Computed values

[HSE06+SOC] orthorhombic ZnCd2Se2S (Cmc2_1), holes: Seebeck coefficient at 600 K and a carrier concentration of 1e+18 cm⁻³ = 599 μV/K, Seebeck coefficient at 600 K and a carrier concentration of 1e+19 cm⁻³ = 403 μV/K, Seebeck coefficient at 600 K and a carrier concentration of 1e+20 cm⁻³ = 221 μV/K, Seebeck coefficient at 600 K and a carrier concentration of 1e+21 cm⁻³ = 87 μV/K
[r2SCAN and r2SCAN+rVV10] hexagonal MoW3Se4S4 (P-6m2): maximum polar-mode LO frequency ω_LO = 429 cm^-1
[r2SCAN+rVV10] rhombohedral CaSrTeSe (R3m), at 300 K: κ_lat = 5.6 W/mK, isotopically pure lattice thermal conductivity = 5.8 W/mK, κ_ph with boundary scattering for 100 nm grains = 3.9 W/mK, lattice thermal diffusivity = 4.3 mm²/s, constant-volume heat capacity = 1.29 MJ/(m³ K), anharmonic linewidth/frequency (heat-capacity-weighted, %) = 1.1
[r2SCAN] YScO2Se (P21/m): static dielectric constant κ = 17.2
[r2SCAN] monoclinic BaBOF3 (P2_1/c), at 600 K: 50% quantile of the κ_L-weighted phonon frequency distribution = 108 cm^-1, 90% quantile of the κ_L-weighted phonon frequency distribution = 765 cm^-1
[r2SCAN] tetragonal Ti3HfBa4O12 (I4mm) (remark: has imaginary modes): clamped-ion dielectric permittivity ε(∞) = 5.25, refraction index = 2.29, n_max − n_min = 0.081, below-gap reflectance = 0.154, clamped-ion polarisability = 37.2 Å³ per formula unit, maximum polar-mode LO frequency ω_LO = 773 cm^-1
[r2SCAN] orthorhombic Sc3P (Pnma): √⟨u_a²⟩ of Sc at 298 K = 0.087 Å, rms vibrational amplitude of Sc in the b direction at 298 K = 0.082 Å, rms vibrational amplitude of scandium in the c direction at 298 K = 0.089 Å, √⟨u_a²⟩ of P at 298 K = 0.073 Å, rms vibrational amplitude of P in the b direction at 298 K = 0.083 Å, rms vibrational amplitude of phosphorus in the c direction at 298 K = 0.091 Å
[r2SCAN] ZnCrTeO6 (P-31c): formation energy per atom = -1.52 eV atom⁻¹
[r2SCAN] ZrPO4 (Cm), at 600 K: median mean free path (MFP) of heat-conducting phonons = 12 nm, median group speed of heat-conducting phonon modes = 3.3 km s⁻¹, τ_median of heat-conducting phonons = 3.1 ps
[r2SCAN] orthorhombic UAuRbSe3 (Cmcm), XPS Se 3d signal, reference: 2H-NbSe2, in space group 194: E_B referred to the Fermi level = 53.61 eV, core-level shift = 0.51 eV, initial-state CLS = 0.23 eV, BE shift due to core-hole screening = 0.28 eV
[r2SCAN+rVV10 and r2SCAN] orthorhombic CuYBaSe3 (Cmcm): electron Fröhlich coupling constant = 1.49, electron polaron binding energy E_p = 35 meV, polaron-renormalized electron effective mass = 0.77 mₑ, Fröhlich α (holes) = 1.54, hole polaron stabilization energy = 36 meV, hole polaron effective mass = 0.78 mₑ
[r2SCAN] Ba2InGaO5 (Imma): static dielectric constant κ = 16.5